Formula  Symmetry  Functional  Remark  Mixing enthalpy with respect to Immm Hf2TaNbGe2 and Immm Hf2TaNbSi2 [meV atom⁻¹]
Hf4Ta2Nb2Si3Ge  C2  OFR2  doubtful: it includes the strain energy of another functional's geometry  -0.398